Simulation summary

* LuZn₃N₃ in P6₃/mmc, No. 194: DFT-HSE06 computed smallest direct gap 1.66 eV, computed electronic band gap Eg with SOC included 1.65 eV, density 8.11 g/cm3, energy above the lowest-energy combination of other phases 13 meV per atom
* MgGa₂S₄ in R3̄m, No. 166: DFT-HSE06 computed smallest direct gap 2.29 eV, computed electronic band gap Eg with SOC included 2.25 eV
* LaAs₂ in P2₁/c, No. 14: DFT-HSE06 computed smallest direct gap 1.23 eV, computed electronic band gap Eg with SOC included 0.41 eV, density 6.37 g/cm3, energy above the lowest-energy combination of other phases -14 meV per atom [lab value: LaAs2 (high-temperature LaAs2 type (above 750 C), C2/c): density 6.389 g/cm³ (B2/b setting, gamma = 135.16 deg, X-ray diffraction)]
* As2OSe2 in P-1: DFT-HSE06 computed smallest direct gap 1.62 eV
* CaPb₂O₂Cl₂ in C2/m, No. 12: DFT-HSE06 computed smallest direct gap 3.52 eV
* Tl₂PbZrSe₄ in C2/c, No. 15: r2SCAN+rVV10 computed smallest direct gap 1.37 eV
* MgIn₂GeN₄ in Pmn2₁, No. 31: DFT-HSE06 computed smallest direct gap 2.22 eV
* Ba₅Sb₄ in Cmce, No. 64: DFT-HSE06 computed smallest direct gap 1.12 eV
* NbFeSb in F4̄3m, No. 216: DFT-HSE06 computed smallest direct gap 2.13 eV
* Y6IrO12 in R-3: DFT-HSE06 computed smallest direct gap 2.21 eV
* Mg₂HgZnS₄ in I4̄2m, No. 121: DFT-HSE06 computed smallest direct gap 2.79 eV
* Mn₃O₂F₄ in P4₂/mnm, No. 136: r2SCAN+U computed smallest direct gap 1.79 eV